DFT results

[MACE-MPA-0 (machine-learned potential)] Y6AsP4Bi (space group C2/m): formation energy = -1.46 eV per atom
[DFT (PBEsol)] Cd3ZnS2Te2 (space group P3m1): elastic constant C44 = 13.32 GPa, Poisson's ratio (Hill average) = 0.356, longitudinal speed of sound in a polycrystal = 3.701 km/s, transverse speed of sound in a polycrystal = 1.750 km/s, elastic Debye temperature = 194.0 K